Computed values

reaction Rh(C2H4)2(acac)* + O* → Rh(CH3C(O)CHC(CH2)O)(C2H4)2* + OH* on Rh(111) precovered with 7.6 O per nm², 1.57 nm² cell, acac: acetylacetonate by rev-vdW-DF2 (remark: this method missed its lab check on clean surfaces' barriers; the layer has a lower arrangement that the search missed; the layer rearranges into a higher form than its reference, and a lower one may exist; the search may have missed a lower arrangement of the layer; it binds differently on the clean surface; the clean surface's cell may differ in width) => energy of the transition state less that on the clean surface, both relative to the gas 1.94 eV